Crystal; Space group; System; experiment; Method; Remark; Result
AgPbSF; P4bm; -; -; r2SCAN with spin-orbit coupling; -; "valence-band-edge spin splitting calculated with r²SCAN 13 meV; CB-edge spin splitting Δc from r2SCAN 75 meV; r²SCAN conduction-band-edge Rashba constant 0.66 eV Å; proportion of conduction band edge spin polarization along one axis, r2SCAN meta-GGA 50 %; overall single-axis fraction of the CBM spin texture (r2SCAN) 50 %"
CaRhF6; R-3; -; -; r2SCAN; the magnetic order is undecided; net magnetization 0.12 μB per atom
Nb2Co8Ni13B6; Fm-3m; -; -; PBEsol; -; net magnetization 0.18 μB per atom
Ni3MnFe2O8; R-3m; -; -; r2SCAN; -; net magnetization 0.07 μB per atom
YMgScSe4; Imma; -; -; DD-r2SCANH with spin-orbit coupling; -; DD-r²SCANH Eg(min. direct) − Eg(fundamental) 0.00 eV
Zr2TiMo3; R-3m; -; -; PBE; -; average volume per atom 18.4 Å^3/atom
LiTi2Cl6; C2/m; -; -; r2SCAN+U; the magnetic order is undecided; net magnetization 0.33 μB per atom
RuP3; P-1; -; -; r2SCAN+rVV10; -; "D_calc 5.31 g/cm³; formation energy with respect to competing phases 91 meV atom⁻¹; cohesive energy Ec 4.86 eV atom⁻¹"
Sr2Sb2O2Se3; C2/m; -; -; r2SCAN; -; "D_calc 5.30 g/cm³; formation energy with respect to competing phases -18 meV atom⁻¹; cohesive energy Ec 4.11 eV atom⁻¹"
Tl2WCl6; I4/mmm; -; -; r2SCAN; -; average volume per atom 27.1 Å^3/atom
CeFeRuB6; Imm2; -; -; r2SCAN; -; average volume per atom 9.4 Å^3/atom
hexagonal MnNiGa; P63/mmc; -; -; r2SCAN; -; average volume per atom 13.0 Å^3/atom
GdPt8; I4/mmm; -; -; PBE; -; "maximum local moment m_max 6.91 μB; μ_0M_s 0.00 T; abs((N_↑ − N_↓)/(N_↑ + N_↓)) at EF 0.0 %; magnetic energy difference ΔE = E_other − EFM (lowest-energy other order) 0.0 meV per magnetic atom"
AlB12C2; Cm; -; -; r2SCAN; -; "maximum local moment m_max 0.20 μB; μ_0M_s 0.00 T; magnetic energy difference ΔE = E_other − EFM (lowest-energy other order) -48 meV per magnetic atom"
LiNiFe3O6; C2; -; -; r2SCAN+U; -; "D_calc 4.96 g/cm³; formation energy with respect to competing phases 103 meV atom⁻¹"
K2NiO2; I4/mmm; -; -; r2SCAN; -; net magnetization 0.00 μB per atom
ZnCr2O4; Fd-3m; -; density = 5290 kg/m³; r2SCAN+U; -; "D_calc 5.36 g/cm³; formation energy with respect to competing phases -66 meV atom⁻¹"
CsAgC4Cl2; Pm; -; -; r2SCAN+rVV10; -; net magnetization 0.00 μB per atom
Zr2AlN; P63/mmc; compare: mixture; -; RPBE against the same mixture; -; RPBE reaction energy for formation from the competing phases 22 meV atom⁻¹
In2ThBr6; C2/c; -; -; HSE06; -; theoretical bandgap 3.51 eV
Zr3Pd3BeSb2; P3m1; -; -; r2SCAN; -; average volume per atom 20.4 Å^3/atom
GaTaO4; I41/a; -; -; r2SCAN; -; net magnetization 0.00 μB per atom
hexagonal Li3Sb; P63/mmc; -; -; PBE; -; net magnetization 0.00 μB per atom
SrMo2O7; C2/c; -; -; r2SCAN; -; E_f -2.42 eV atom⁻¹